Compound	Space group	Functional	Result	experiment
hexagonal ScNbMnAl₃	P6₃mc, hexagonal	r²SCAN	mass per unit volume 4.56 g/cm³; formation energy ΔEcp relative to the most competing phases 27 meV per atom; atomisation energy per atom 4.49 eV/atom; total DOS at the Fermi energy 0.50 per eV per atom	-
Pt2Si3	P-6m2	r²SCAN	mass per unit volume 9.09 g/cm³; formation energy ΔEcp relative to the most competing phases 110 meV per atom; atomisation energy per atom 5.51 eV/atom; total DOS at the Fermi energy 0.27 per eV per atom	-
orthorhombic Al₄O₂(BO₄)(BO₃)	Cmc2₁, orthorhombic	r²SCAN	mass per unit volume 3.05 g/cm³; formation energy ΔEcp relative to the most competing phases 56 meV per atom; atomisation energy per atom 6.52 eV/atom	-
BaAg2GeS4	I-42m	r²SCAN	mass per unit volume 4.85 g/cm³; formation energy ΔEcp relative to the most competing phases -33 meV per atom; atomisation energy per atom 3.87 eV/atom	density = 4.898 g/cm³ (tetragonal, calculated from X-ray cell)
orthorhombic ThRu	Cmcm, orthorhombic	r²SCAN	mass per unit volume 12.39 g/cm³; formation energy ΔEcp relative to the most competing phases -113 meV per atom; atomisation energy per atom 6.66 eV/atom; total DOS at the Fermi energy 0.60 per eV per atom	-
trigonal ordered ZnSe₀.₂₅S₀.₇₅	P3m1, trigonal	r2SCAN+rVV10	mass per unit volume 4.51 g/cm³; formation energy ΔEcp relative to the most competing phases 12 meV per atom; atomisation energy per atom 3.26 eV/atom	-
cubic Fe₃Si	Fm-3m, cubic	r²SCAN	mass per unit volume 7.31 g/cm³; formation energy ΔEcp relative to the most competing phases 15 meV per atom; atomisation energy per atom 4.87 eV/atom; total DOS at the Fermi energy 0.69 per eV per atom	density = 7.25 g/cm³ (D0_3, from lattice parameters)
orthorhombic W₃₂Mo₂N₃₅	Cmmm, orthorhombic	r²SCAN	mass per unit volume 13.75 g/cm³; formation energy ΔEcp relative to the most competing phases 31 meV per atom; atomisation energy per atom 6.75 eV/atom	-
tetragonal ordered Mg₀.₈Cd₀.₂Te	I-4, tetragonal	r²SCAN	mass per unit volume 4.13 g/cm³; formation energy ΔEcp relative to the most competing phases 2 meV per atom; atomisation energy per atom 2.89 eV/atom	-
trigonal Se	P3121	r2SCAN+rVV10	mass per unit volume 4.86 g/cm³; formation energy ΔEcp relative to the most competing phases 0 meV per atom; atomisation energy per atom 2.69 eV/atom	density = 4810 kg/m³ (grey), cohesive energy = 54.3 kcal/mol, or 2.35 eV per atom
tetragonal Ba₂₄Zr₃TcO₃₁Cl	P4mm, tetragonal	r²SCAN	mass per unit volume 5.57 g/cm³; formation energy ΔEcp relative to the most competing phases 82 meV per atom; atomisation energy per atom 5.57 eV/atom	-
monoclinic SrNb₇Mo₂NS₁₇	Cm, monoclinic	r²SCAN	mass per unit volume 4.07 g/cm³; formation energy ΔEcp relative to the most competing phases 43 meV per atom; atomisation energy per atom 5.29 eV/atom; total DOS at the Fermi energy 0.22 per eV per atom	-